When La₂ZnTi₃O₁₀ in I4̄m2 is calculated with r2SCAN, the strongest Raman line is 260 cm-1, the strongest Raman line percent of area is 19, the strongest Raman line efficiency is 410 ×10⁻⁹ per cm per sr, the total Raman efficiency is 2200 ×10⁻⁹ per cm per sr and the mean electronic permittivity is 5.28.

We ran r2SCAN on KLiN2H4S2O6 in P21 and found that its strongest Raman line is 3305 cm-1, its strongest Raman line percent of area is 15, its strongest Raman line efficiency is 37 ×10⁻⁹ per cm per sr, its total Raman efficiency is 240 ×10⁻⁹ per cm per sr and its mean electronic permittivity is 2.25.

We ran r2SCAN on L21-Ni₂TiAl and found that its strongest Raman line is 105 cm-1.

When YOF (yttrium oxide fluoride) in P2₁/c is calculated with r2SCAN, the strongest Raman line is 525 cm-1, the strongest Raman line percent of area is 14, the strongest Raman line efficiency is 21 ×10⁻⁹ per cm per sr, the total Raman efficiency is 140 ×10⁻⁹ per cm per sr and the mean electronic permittivity is 3.07.

When YAgW₂O₈ in C2/m is calculated with r2SCAN, the strongest Raman line is 938 cm-1, the strongest Raman line percent of area is 24, the strongest Raman line efficiency is 440 ×10⁻⁹ per cm per sr, the total Raman efficiency is 1800 ×10⁻⁹ per cm per sr and the mean electronic permittivity is 4.46.

We ran r2SCAN on Mg₂ZnN₂ in C2/m and found that its strongest Raman line is 269 cm-1, its strongest Raman line percent of area is 40, its strongest Raman line efficiency is 650 ×10⁻⁹ per cm per sr, its total Raman efficiency is 1600 ×10⁻⁹ per cm per sr and its mean electronic permittivity is 5.31.

When AgBi₂SbS₆ in R3 is calculated with r²SCAN+rVV10 and r²SCAN, the strongest Raman line is 298 cm-1, the strongest Raman line percent of area is 41, the strongest Raman line efficiency is 25000 ×10⁻⁹ per cm per sr, the total Raman efficiency is 62000 ×10⁻⁹ per cm per sr and the mean electronic permittivity is 10.93.

When CsNaGeF₆ in Pbcm is calculated with r2SCAN, the strongest Raman line is 622 cm-1, the strongest Raman line percent of area is 51, the strongest Raman line efficiency is 23 ×10⁻⁹ per cm per sr, the total Raman efficiency is 45 ×10⁻⁹ per cm per sr and the mean electronic permittivity is 2.00.

When MgGa₂SnN₄ in I4̄2m is calculated with r2SCAN, the strongest Raman line is 668 cm-1, the strongest Raman line percent of area is 43, the strongest Raman line efficiency is 330 ×10⁻⁹ per cm per sr, the total Raman efficiency is 770 ×10⁻⁹ per cm per sr and the mean electronic permittivity is 5.73.

When BaAlSi₅O₂N₇ in P1 is calculated with r2SCAN, the strongest Raman line is 58 cm-1, the strongest Raman line percent of area is 18, the strongest Raman line efficiency is 27 ×10⁻⁹ per cm per sr, the total Raman efficiency is 150 ×10⁻⁹ per cm per sr and the mean electronic permittivity is 3.76.

When MgCdS2 in Cm is calculated with r2SCAN, the strongest Raman line is 80 cm-1, the strongest Raman line percent of area is 41, the strongest Raman line efficiency is 100 ×10⁻⁹ per cm per sr, the total Raman efficiency is 250 ×10⁻⁹ per cm per sr and the mean electronic permittivity is 4.51.

When BaTiOF₄ in Pbcm is calculated with r2SCAN, the strongest Raman line is 509 cm-1, the strongest Raman line percent of area is 17, the strongest Raman line efficiency is 62 ×10⁻⁹ per cm per sr, the total Raman efficiency is 360 ×10⁻⁹ per cm per sr and the mean electronic permittivity is 3.01.

We ran r2SCAN on triclinic ruthenium tetraphosphide and found that its strongest Raman line is 218 cm-1, its strongest Raman line percent of area is 13, its strongest Raman line efficiency is 1600 ×10⁻⁹ per cm per sr, its total Raman efficiency is 12000 ×10⁻⁹ per cm per sr and its mean electronic permittivity is 15.36.

When BeZnSi₂As₄ in I4̄ is calculated with r2SCAN, the strongest Raman line is 150 cm-1, the strongest Raman line percent of area is 22, the strongest Raman line efficiency is 1600 ×10⁻⁹ per cm per sr, the total Raman efficiency is 7300 ×10⁻⁹ per cm per sr and the mean electronic permittivity is 10.30.

When Al3O3(PO4) in R3m is calculated with r2SCAN, the strongest Raman line is 1136 cm-1, the strongest Raman line percent of area is 29, the strongest Raman line efficiency is 12 ×10⁻⁹ per cm per sr, the total Raman efficiency is 40 ×10⁻⁹ per cm per sr and the mean electronic permittivity is 2.78.

When InGa₃O₆ in Cm is calculated with r2SCAN, the strongest Raman line is 220 cm-1, the strongest Raman line percent of area is 27, the strongest Raman line efficiency is 96 ×10⁻⁹ per cm per sr, the total Raman efficiency is 350 ×10⁻⁹ per cm per sr and the mean electronic permittivity is 3.88.